DFT results

* Mo2Co (I4/mcm, tetragonal): PET-OMat-S (machine-learned potential) modulus of rigidity (Hill average) 92.57 GPa, VRH-averaged elastic modulus E 246.4 GPa, elastic constant C11 351.6 GPa, elastic constant C12 201.3 GPa, elastic constant C13 177.5 GPa, elastic constant C33 369.2 GPa
* Sr2Pt2In (Immm, orthorhombic): DFT (PBEsol) formation energy from the elements -0.8 eV atom⁻¹